1. Sc3PtGaAl2Ge2 (Amm2, #38): r²SCAN (remark: metallic, and in good metals electrons carry most of the heat) bulk-to-shear modulus ratio 1.69, longitudinal elastic wave velocity (v_l) 5.62 km s⁻¹, transverse elastic wave velocity v_t 3.23 km s⁻¹, mean sound velocity v_m 3.59 km s⁻¹, Debye temperature 412 K, κ_min 1.0 W/(m·K)
2. aluminum phosphite (Al2(HPO3)3) (P6_3/m, #176): r²SCAN electron effective mass in the ab plane 2.2 m_e, electron effective mass along the c axis 3.1 m_e
3. Nb2NiS6 (C2/m): r2SCAN+rVV10 bulk-to-shear modulus ratio 1.75, longitudinal elastic wave velocity (v_l) 4.40 km s⁻¹, transverse elastic wave velocity v_t 2.51 km s⁻¹, mean sound velocity v_m 2.78 km s⁻¹, Debye temperature 311 K, κ_min 0.74 W/(m·K)
4. Au(AsF6)2 (P-1): r2SCAN+rVV10 shifted to the HSE06 gap direct optical absorption onset E_onset at 1 μm⁻¹ 3.21 eV, calculated excess of the optical onset over the energy gap 0.03 eV, direct optical absorption onset E_onset at 10 μm⁻¹ 5.78 eV, direct contribution to the absorption coefficient at 589 nm 0.00 per μm, ideal solar cell efficiency for a 0.5 μm thick absorber with direct absorption only 0.5 %
5. InAlS3 (P2_1/m, #11): r2SCAN+rVV10 number of electrons in occupied 5s states per In atom 0.9, In 5s-band center vs. VBM (occupied states) -5.99 eV, number of electrons in occupied 5p states per In atom 1.5, number of electrons in occupied 3p states per Al atom 1.7, number of electrons in occupied 3p states per S atom 4.7, S 3p-band center vs. VBM (occupied states) -2.25 eV
6. rhombohedral tricalcium silicate: r²SCAN bulk elastic modulus 108 GPa
7. La2Cu3Si (Fmmm, #69): r²SCAN interband part of Im ε(ω) at a photon energy of 3 eV 9.1, interband part of Im ε(ω) at a photon energy of 5 eV 7.2
8. Ca4PdIn (C2/c, #15): r²SCAN number of electrons in occupied 4d states per Pd atom 9.7, band center ε_4d − E_F of occupied Pd states -3.19 eV, number of electrons in occupied 5s states per In atom 1.7, band center ε_5s − E_F of occupied In states -5.31 eV, number of electrons in occupied 5p states per In atom 3.7, band center ε_5p − E_F of occupied In states -1.26 eV